{"compound": "β-trisilicon tetranitride", "space_group": "P63/m", "system": "V_{Si}–V_{N}, on the N site with 3 Si neighbours at a mean 1.73 Å, net spin 3 μB at charge +2 and 2 μB at charge +1", "method": "HSE06", "remark": "the same atoms are lower as another defect; the spin is unsure", "mass-weighted structural difference ΔQ = (Σ mi ΔR_i²)^½ between charge states +2 and +1 [amu^½ Å]": 1.24, "maximum atomic displacement between charge states +2 and +1 [angstrom]": 0.16}
{"compound": "hafnium(IV) oxide", "space_group": "Pca21", "system": "Ti_{Hf}, net spin 1 μB at charge -1 and 2 μB at charge -2", "method": "DD-r2SCAN", "mass-weighted structural difference ΔQ = (Σ mi ΔR_i²)^½ between charge states -1 and -2 [amu^½ Å]": 1.47, "maximum atomic displacement between charge states -1 and -2 [angstrom]": 0.12}
{"compound": "α-quartz silicon(IV) oxide", "space_group": "P3221", "system": "Cd_{Si}, net spin 1 μB at charge -1 and 0 μB at charge -2", "method": "DD-r2SCAN", "mass-weighted structural difference ΔQ = (Σ mi ΔR_i²)^½ between charge states -1 and -2 [amu^½ Å]": 5.92, "maximum atomic displacement between charge states -1 and -2 [angstrom]": 0.45}
{"compound": "monoclinic ZrO2", "space_group": "P21/c", "system": "Si on Zr's site, net spin 1 μB at charge -1 and 0 μB at charge -2", "method": "DD-r2SCAN", "mass-weighted structural difference ΔQ = (Σ mi ΔR_i²)^½ between charge states -1 and -2 [amu^½ Å]": 1.73, "maximum atomic displacement between charge states -1 and -2 [angstrom]": 0.14}
{"compound": "wurtzite gallium mononitride", "space_group": "P63mc", "system": "V_{N}, net spin 1 μB at charge +2 and 0 μB at charge +1", "method": "HISS", "remark": "one charge is never the lowest (negative U)", "mass-weighted structural difference ΔQ = (Σ mi ΔR_i²)^½ between charge states +2 and +1 [amu^½ Å]": 3.56, "maximum atomic displacement between charge states +2 and +1 [angstrom]": 0.22}
{"compound": "c-elemental silicon", "system": "substitutional vanadium impurity, net spin 1 μB at charge 0 and 2 μB at charge -1", "method": "DD-r2SCAN", "remark": "the spin is unsure", "mass-weighted structural difference ΔQ = (Σ mi ΔR_i²)^½ between charge states 0 and -1 [amu^½ Å]": 0.64, "maximum atomic displacement between charge states 0 and -1 [angstrom]": 0.03}
{"compound": "β-Ga2O3", "space_group": "C2/m", "system": "vacancy of Ga, on the Ga site with 4 O neighbours at a mean 1.84 Å, net spin 1 μB at charge -2 and 0 μB at charge -3, in a metastable form at charge -2", "method": "HISS", "remark": "one charge is never the lowest (negative U)", "mass-weighted structural difference ΔQ = (Σ mi ΔR_i²)^½ between charge states -2 and -3 [amu^½ Å]": 3.18, "maximum atomic displacement between charge states -2 and -3 [angstrom]": 0.22}
{"compound": "4H-carborundum", "system": "V_{Si}–V_{Si}, on the hexagonal site of Si and the quasi-cubic site of Si, net spin 6 μB at charge -2 and 5 μB at charge -3, in a metastable form at charge -2 and -3", "method": "DD-r2SCAN", "remark": "the same atoms are lower as another defect; the pair isn't bound at some charges", "mass-weighted structural difference ΔQ = (Σ mi ΔR_i²)^½ between charge states -2 and -3 [amu^½ Å]": 0.75, "maximum atomic displacement between charge states -2 and -3 [angstrom]": 0.05}
{"compound": "α-Al2O3", "space_group": "R-3c", "system": "vacancy of Al, net spin 3 μB at charge +2 and 2 μB at charge +1", "method": "HSE06", "remark": "the same atoms are lower as another defect", "mass-weighted structural difference ΔQ = (Σ mi ΔR_i²)^½ between charge states +2 and +1 [amu^½ Å]": 1.54, "maximum atomic displacement between charge states +2 and +1 [angstrom]": 0.14}
{"compound": "cubic diamond (carbon)", "system": "V_{C}, net spin 0 μB at charge 0 and 1 μB at charge -1, in a metastable form at charge -1", "method": "HISS", "remark": "the spin is unsure; may be a broken-symmetry spin state", "mass-weighted structural difference ΔQ = (Σ mi ΔR_i²)^½ between charge states 0 and -1 [amu^½ Å]": 0.40, "maximum atomic displacement between charge states 0 and -1 [angstrom]": 0.05}
{"compound": "zinc-blende Si0.5Ge0.5", "system": "Re_{Si}, an ordered alloy, net spin 2 μB at charge +1 and 1 μB at charge 0", "method": "HISS", "mass-weighted structural difference ΔQ = (Σ mi ΔR_i²)^½ between charge states +1 and 0 [amu^½ Å]": 0.84, "maximum atomic displacement between charge states +1 and 0 [angstrom]": 0.04}
{"compound": "Si2N2O", "space_group": "Cmc21", "system": "vacancy of Si, net spin 0 μB at charge 0 and 1 μB at charge -1, in a metastable form at charge -1", "method": "HISS", "remark": "one charge is never the lowest (negative U)", "mass-weighted structural difference ΔQ = (Σ mi ΔR_i²)^½ between charge states 0 and -1 [amu^½ Å]": 1.25, "maximum atomic displacement between charge states 0 and -1 [angstrom]": 0.11}
{"compound": "interstitial H near the interfaces of HfO2 over SiO2 on Si(110)", "system": "2.7 Å into the amorphous SiO2 from interface 3, the second interface of SiO2 with HfO2, bonded to 1 O at charge +1, bonded to 2 Hf at charge -1", "method": "HSE06", "remark": "one site in one model; its depth differs with its charge; this method missed its lab check; includes rebonding", "mass-weighted atomic displacement on charge capture or emission, ΔQ (+1/-1) [amu^½ Å]": 13.2}